Calculated properties

According to r2SCAN molecular dynamics, one impact of a neutral 50 eV Ar atom on bare Cu(111) surface (polar angle of incidence 75°, impact parameters of 1.76 Å and 1.16 Å with respect to two first-layer Cu atoms, surface temperature 0 K, depth counted downward from the top host atom) (remark: one trajectory, not a mean) has a ΔE_pot at 0.8 fs of -0.03 eV, a ΔE_pot at 5 fs of -0.03 eV, a ΔE_pot at 9.2 fs of -0.03 eV, a ΔE_pot at 13.4 fs of -0.02 eV, a ΔE_pot at 17.6 fs of 0.00 eV and a ΔE_pot at 21.8 fs of 0.03 eV.